According to PBEsol (partly with r2SCAN force constants) + T-matrix and Boltzmann transport, a Ta-on-Zn substitution (Ta_Zn) in indium gallium zinc oxide [R3m, rhombohedral] (ordered model, charge +3, no free-carrier scattering, 1e20 defects/cm³) (remark: the same calculation in r2SCAN missed its lab check on dopants that give free carriers; the defect's scattering is probably a little low; the real, disordered material conducts heat much less well) has a mode-averaged phonon-defect scattering rate at ν = 0.5 THz of 0.073 ns⁻¹ and a mode-averaged phonon-defect scattering rate at ν = 1 THz of 1.7 ns⁻¹.

According to rev-vdW-DF2 on r2SCAN+rVV10 geometries, the reaction Ge-O + HCl → Ge-Cl + H-O of one molecule with one Ge-O bond in GeO₂ in the amorphous state (at one 1.75 Å bond picked for a low transition state, with the attacked Ge bonded to 4 O, and the leaving O to 2 Ge at an angle of 128° to the bond) (remark: not checked against measurements; a learned potential made the glass) has an energy of the pre-reaction complex relative to the gas-phase molecule and the bare glass of -0.43 eV.

At the ωB97X-D3(BJ) level, an intermediate of the gas-phase ligand exchange TiHBr3 + BH3 → TiH2Br2 + BH2Br (singlet, with both the old and the new bonds) shows a S_rel (298 K, 1 bar, separated reactants as zero) of -152.9 J/(mol K), a bond length d_Ti–B of the additional bond between the two reacting species of 2.22 Å, a Ti-B Mayer bond order (extra bond between the reactants) of 0.47, a bond length d_Ti–H of the additional bond between the two reacting species of 1.98 Å, a Ti-H Mayer bond order (extra bond between the reactants) of 0.24 and a net charge of the first reactant fragment from Hirshfeld population analysis of 0.08 e.

According to rev-vdW-DF2, (CH3)2NNH2 adsorbed on Ru(0001) precovered with 1.3 hfac per nm² (1.59 nm² cell, hfac: hexafluoroacetylacetonate) has a shortest interfacial N–Ru bond, adsorbate N to surface Ru of 2.15 Å, an intra-adsorbate C–N bond length of 1.48 Å and a N-N bond length of the adsorbed species of 1.48 Å.

At the ωB97M-V/SMD//B3LYP-D4 level, the third transition state for Si–O bond cleavage in Si(OH)₃-OSi(OH)₃ (SiO₂ cluster model) by HF in water (6 further explicit waters, etchant at 1 mol/L, associative path; at this point: Si-O breaks) shows a Si(central)–O(leaving) Wiberg index of 0.21, an intrinsic atomic orbital (IAO) charge on the Si center of 1.96 e and an IAO partial charge of the leaving oxygen atom of -0.88 e.

At the GGA-PBEsol level, an isolated Ta adatom at the B-type step (triangular microfacet) on Rh(111) (remark: the same calculation in r2SCAN+rVV10 missed its lab check on barriers; the adatom is metastable, as it's lower once it enters or rearranges the surface; it may sink or react before it hops) shows a hop barrier on the terrace at the top of the step of 0.415 eV, an Ed for hopping along the lower side of the step edge of 0.521 eV, an interlayer hopping barrier Ea, upper step edge → lower terrace of 0.838 eV, an ES barrier for descent by hopping, E_saddle(step) − E_saddle(terrace) of 0.999 eV, a step-descent barrier by exchange, from the upper step edge of 0.045 eV and a saddle-point energy for step descent by exchange relative to the terrace-diffusion saddle point of 0.206 eV.

At the CCSD(T) with measured sublimation enthalpies level, WF₆(g) + 3 H₂O(g) = W(s) + (3/2) O₂(g) + 6 HF(g) shows a ΔH(298 K) of reaction of 9.31 eV.

According to HSE06 ΔSCF on r2SCAN+rVV10 geometries, a Si atom (bonded to 2 H and 2 N) of intact adsorbed SiH2(NHtBu)2 on fluorinated (-111) surface of monoclinic HfO₂ with 18.3 F atoms per nm² (coverage 0.76 per nm²) (remark: its lab check passed, but had no case like this; the surface is metastable, as it has a lower form; a bond of the surface opens) has a Si 2p3/2 BE (vs. E_vac of the adsorbate-free surface, one-point calibration to experiment) of 106.96 eV.

According to PBE0-D3(BJ)/SMD//B3LYP-D4, the Si-N cleavage reaction in silicon nitride wet etching by aqueous OH⁻ (model cluster SiF₃-NHSiH₃) (6 further explicit waters, etchant at 1 mol/L, associative path) (remark: this method missed its lab check; the change with temperature is unreliable; ωB97M-V's Si-N barriers are far below those from measured etch rates) has a per-bond log10 TST rate (rate in s⁻¹) for 1 M etchant at T = 80 °C of 4.1.

At the optB88-vdW//rev-vdW-DF2 level, OH adsorbed on Ru/Si-terminated CsCl-type RuSi(110) precovered with 10.3 O per nm² (0.97 nm² cell) (remark: the same calculation in rev-vdW-DF2 missed its lab check on clean surfaces; the surface itself rearranges; the layer rearranges into a lower form than its reference; may include a further rebuilding of the surface) shows a ΔEf [H₂O(g)/H₂(g) reference] of -1.00 eV and an adsorption energy relative to that on the clean surface (positive = destabilized) of -0.41 eV.

At the r2SCAN+rVV10 level, an N atom (bonded to 2 C, and to Zn of the surface) of intact adsorbed pyridine on bare zinc-blende ZnS(110) (coverage 0.82 per nm²) shows a d_N-C of 1.34 Å, a N–Zn(surf) bond length of 2.07 Å and a Δz above the uppermost heavy atom of the adsorbate-free surface of 1.5 Å.

According to HSE, an As dangling bond (backed by one Al, one Ga and one In) with added OH near the interface of Al2O3 on As-terminated In0.5Ga0.5As(001) (1.1 Å into the In0.5Ga0.5As from interface 1, the upper As-terminated (001) face of In0.5Ga0.5As against Al2O3) (remark: one site in one model; shallow levels aren't counted; a lower structure may be missing; the passivant doesn't stay bonded at the defect; the defect moves or rebonds away from this site) has a q (E_VBM ≤ EF ≤ E_CBM, In₀.₅Ga₀.₅As) of 0.00 e.

According to r²SCAN, an In atom (bonded to 5 O and 1 H; to 5 O without the defect; 2.18 Å from the defect) at an O vacancy holding one H (charge -1; as H on metal; the missing O was bonded to 2 In and 1 Ga; nearest metals In at 1.8 Å, In at 1.8 Å, Ga at 2.1 Å, In at 3.1 Å and Ga at 3.2 Å) in a-InGaZnO (In:Ga:Zn = 4:2:3) (remark: not checked against measurements; a learned potential made the glass; it may ionize in a larger cell; metals trap two of the electrons, and in HSE06 such forms are almost never as stable as charge +1; without the cell's charged background, about 0.2 eV higher per unit of positive charge; with the core hole its sign may differ) has an initial-state In 1s core-level binding energy shift relative to the In average in the defect-free film of 0.15 eV and an In 1s binding energy shift in the initial-state approximation, relative to the same atom without the defect of -0.02 eV.

According to HSE, a Ge-on-Ga substitution neighboring a N-on-O substitution (Ge_Ga–N_O) in β-gallium oxide [C2/m, monoclinic] (in its lowest form at each charge) (remark: the supercell may bias an open shell's anisotropy; its two charges lie on unlike sites or axes; not checked against measurements) has a defect level E(+1/0) − Ev, hydrostatic strain with ΔV/V₀ = -1.5% of 1.770 eV, a defect level E(+1/0) − Ev, hydrostatic strain with ΔV/V₀ = +1.5% of 1.772 eV, a thermodynamic transition level ε(+1/0) relative to the valence band maximum under -2% biaxial strain in the (001) plane of 1.727 eV, a thermodynamic transition level ε(+1/0) relative to the valence band maximum under +2% biaxial strain in the (001) plane of 1.740 eV, a (+1/0) charge transition level above the VBM at -1% strain under uniaxial stress along [100] of 1.781 eV and a (+1/0) charge transition level above the VBM at +1% strain under uniaxial stress along [100] of 1.760 eV.

According to HSE06 on r2SCAN geometries, a Ga atom (bonded to 4 O at 1.81 to 1.90 Å) (the higher in coupling of 2 such) in amorphous ternary oxide containing gallium and zinc in a mole ratio of 5 to 1 (defect-free, quenched sample 7) (remark: such values missed their lab check; a learned potential made the glass) has a C_Q (e²qQ/h) of ⁷¹Ga of 19.3 MHz.

According to r²SCAN, an O atom (bonded to 2 In and 2 Zn; 3.19 Å from the defect) at an O vacancy (charge +2; the missing O was bonded to 2 In and 2 Zn; nearest metals Zn at 2.3 Å, Zn at 2.4 Å, In at 2.4 Å, In at 2.7 Å and Zn at 2.9 Å) in amorphous ternary oxide containing indium and zinc in a mole ratio of 1 to 5 (remark: such values missed their lab check; a learned potential made the glass; the sign means little, as η is near 1) has a NQCC C_Q for ¹⁷O of 2.12 MHz and a η (EFG) of 0.96.

According to r²SCAN, an O atom (bonded to 1 In, 2 Ga and 1 Zn; 3.19 Å from the defect) at interstitial H (charge -1; as H on metal; nearest metals Zn at 1.9 Å, In at 1.9 Å, Zn at 2.2 Å, Zn at 2.5 Å and Zn at 3.2 Å) in a-InGaZnO (In:Ga:Zn = 1:1:4) (remark: not checked against measurements; a learned potential made the glass; usually not the lowest form at this charge; includes a lasting rearrangement of the glass; without the cell's charged background, about 0.2 eV higher per unit of positive charge; with the core hole its sign may differ) has an initial-state O 1s core-level binding energy shift relative to the O average in the defect-free film of 0.35 eV and an O 1s binding energy shift in the initial-state approximation, relative to the same atom without the defect of 0.09 eV.

At the HSE06 on r2SCAN geometries level, an O atom (bonded to 2 In and 1 Ga; 3.53 Å from the defect) at an O vacancy holding one H (charge -1; as H on metal; the missing O was bonded to 3 In; nearest metals In at 1.4 Å, In at 2.2 Å, In at 2.6 Å, In at 3.6 Å and Ga at 3.8 Å) in amorphous In-Ga-Zn oxide (In:Ga:Zn = 4:1:1) (remark: such values missed their lab check; a learned potential made the glass; metals trap two of the electrons, and in HSE06 such forms are almost never as stable as charge +1; includes a lasting rearrangement of the glass) shows a NQCC C_Q for ¹⁷O of 4.64 MHz.

At the r²SCAN level, an N vacancy near the Si₃N₄/GaN interface, polar faces of GaN (3.7 Å into the amorphous Si3N4 from interface 2, the N face, (000-1), of GaN against Si3N4, at a site bonded to 3 Si) (remark: one site in one model; the glass itself may hold the carrier; includes a wider rearrangement of the stack; not converged with the cell's size; the same calculation in HSE06 missed its lab check) shows a Fermi level position above the GaN VBM where the stable charge state changes between +2 and +1 of 0.49 eV.

According to HSE, Pt on C's site in C [Fd-3m] (charge -1, spin 3/2, about Td symmetry, nucleus: Pt with 4 C at 1.88 Å, part of the defect and with the most spin) (remark: transition-metal guests' couplings missed their lab check; much of the isotropic part may be the PAW potential's error; the orbital term is left out, and may be large) has an A_iso(¹⁹⁵Pt) of -631 MHz.

According to rev-vdW-DF2, the band of the antisymmetric Hf-Cl stretch of Cl bonded to Hf (one mode per cell) at the reacting site after the step HfCl4 → HfCl3* + Cl* on bare monoclinic WO3(001) (1.1 nm² cell) (remark: the product may have lower forms) has a bond length averaged over the stretching bonds of 2.308 Å.

At the rev-vdW-DF2 level, the reaction 2 Ni(Me-amd)2(g) + 11/2 [AlH(CH3)2]2(g) → Ni2Al3(s) + 2 Al(Me-amd)(CH3)2(g) + 6 Al(CH3)3(g) + 2 CH3NC(CH3)NCH2(g) + 13/2 H2(g) (Me-amd: N,N'-dimethylacetamidinate) (remark: this method missed its lab check, putting depositions too far uphill) shows a reaction energy without zero-point or thermal corrections of -1.68 eV, a reaction free energy ΔG(T = 200 °C, pi = 1 bar for each gas) of -8.33 eV, a reaction free energy ΔG(T = 300 °C, pi = 1 bar for each gas) of -9.56 eV and a reaction free energy ΔG(T = 400 °C, pi = 1 bar for each gas) of -10.80 eV.

At the HSE level, N on O's site next to a vacancy of O in Si2N2O [Cmc21] (in its lowest form at each charge) (remark: the supercell may bias an open shell's anisotropy; a charge isn't stable at this strain; not checked against measurements) shows a ΔEf (q = 0) at a hydrostatic volume change ΔV/V0 = +1.5% of 78 meV, a ΔE_form (+2% biaxial strain, (001) plane, q = 0) of 261 meV and a ΔEf (q = 0) at +1% strain under uniaxial stress along [100] of 123 meV.

According to optB88-vdW//rev-vdW-DF2, CH₃OH adsorbed on the Al/Cu-terminated (001) surface of η2-CuAl, indexed with b < c < a (remark: the same calculation in rev-vdW-DF2 missed its lab check) has a binding energy to the surface (negative if bound) of -1.02 eV and an E_form (ref. CH₄(g), H₂O(g), H₂(g)) of 0.13 eV.

According to binary-encounter-Bethe (BEB) theory on G0W0 levels//ωB97X-D3(BJ), gaseous SrBr2 (name: strontium dibromide) (remark: not checked against measurements) has a Maxwellian electron-impact ionization rate coefficient at Te = 2 eV of 8.2e-16 m³/s, a Maxwellian electron-impact ionization rate coefficient at Te = 3 eV of 5.8e-15 m³/s, a Maxwellian electron-impact ionization rate coefficient at Te = 5 eV of 3.1e-14 m³/s and a Maxwellian electron-impact ionization rate coefficient at Te = 10 eV of 1.3e-13 m³/s.

According to RPBE + harmonic transition-state theory on rescaled rev-vdW-DF2 geometries and vibrations, H in-diffusion at Si/Ti-terminated TiSi(210) (axes b < c < a, 1.0 H atoms/nm², from its most stable site up to 2.15 Å deep to that 2.15 to 4.3 Å deep, no tunneling) (remark: not checked against measurements) has a lg(k/s⁻¹) at 200 °C of 3.9, a lg(k/s⁻¹) at 300 °C of 5.5 and a lg(k/s⁻¹) at 400 °C of 6.7.

At the rev-vdW-DF2//r2SCAN+rVV10 level, the ligand transfer F* + Ga(NMe2)3 → NMe2* + GaF(NMe2)2, which hands NMe2 to a top Li atom (originally bonded to 5 F) on (100) LiF (1.18 nm² cell) (remark: r2SCAN+rVV10 missed its lab check on barriers; a lower path may exist; no saddle was found; the product has a lower form) shows an activation energy from the adsorbed state of 3.76 eV.

At the PBEsol on r2SCAN geometries level, Mg migration by the vacancy mechanism in ZrC [Fm-3m] (on Zr's site, paired with a vacancy of Zr) (remark: not checked against measurements; a lower path may be missing; activation energies built on it missed their lab check) shows an activation energy for migration in three dimensions of 6.42 eV and a highest saddle-point energy for solute jumps, relative to the most stable solute–vacancy pair of 4.08 eV.

At the r2SCAN+rVV10 level, the reaction O-H* + Ir(acac)3 → O-Ir(acac)2* + Hacac (first ligand exchange) on hydroxylated α-Al2O3(0001), with 15.3 bridging OH per nm² (1.37 nm² cell) (remark: not checked against measurements; a structure isn't fully relaxed) shows a reaction energy at the most stable site found, from separated reactants to separated products of 0.45 eV.

At the GGA-PBEsol level, the band of the antisymmetric Si-C stretch of CH3 bonded to Si (mixed with the rock of CH3 bonded to Si; 2 modes per cell) at the reacting site after the step Si-H* + SiMe3(NMe2) → Si-SiMe3* + HNMe2 on Si(100)-(2×1), with one H on each dimer atom (1.2 nm² cell) (remark: not checked against measurements; the product may have lower forms) shows an IR intensity per cell from the dynamic dipole normal to the surface of 0.1 km/mol.

According to HSE, a La-on-Hf substitution neighboring an interstitial H atom (La_Hf–Hᵢ) in hafnium silicate [I4₁/amd, tetragonal] (charge +1, spin 1/2, about C1 symmetry, nucleus: O with 1 Si at 1.60 Å, 1 Hf at 2.12 Å and 1 La at 2.40 Å, 2.41 Å from the atom with the most spin) (remark: the defect's images may have set the spin's place) has a principal component of A(¹⁷O) with the smallest absolute value of 8.85 MHz, an intermediate-magnitude principal value of the ¹⁷O hyperfine tensor of 9.02 MHz, an oxygen-17 hyperfine interaction tensor eigenvalue farthest from zero of -34.7 MHz and a core-polarisation term of the isotropic ¹⁷O HFCC of 12.2 MHz.

According to rev-vdW-DF2//r2SCAN+rVV10, the reaction La(SCH3)2* + F* + CH3SH(g) → La(SCH3)3* + HF(g) at a top La atom (originally bonded to 9 F) on LaF3(0001) (1.33 nm² cell) (remark: not checked against measurements) has a reaction energy of ligand uptake of 0.79 eV.